{"compound": "3C-SiC", "system": "Si-site Rh (Rh_Si), 3C polytype, charge -1, spin 1, about Cs symmetry, nucleus: C with 4 Si at 1.87 to 1.89 Å, 4.78 Å from the atom with the most spin, mean of 4 alike", "method": "r2SCAN on HSE06 geometries", "remark": "the ground state is unsure; in a test radical the isotropic part was over 25% off the all-electron value", "A_iso(¹³C) [MHz]": 13.8, "b(¹³C) (where A∥ = a + 2b) [MHz]": 0.84}